DFT results

At the rev-vdW-DF2//r²SCAN+rVV10 level, MoCl5 adsorbed on a full inhibitor layer of butyltrihydroxysilane (bound by Si(nBu)(OH)3 → SiC4H11O3* + ½ H2; 5.4 per nm²), less one molecule per cell, on clean (110) surface of tungsten (1.48 nm² periodic slab model) (remark: not checked against measurements; includes a rearrangement of the surface; the adsorbed precursor is ionized, so this holds only at about one per cell; the reference layer relaxed to a lower form) shows an energy change on adsorption of the intact molecule (negative if bound) of -2.09 eV.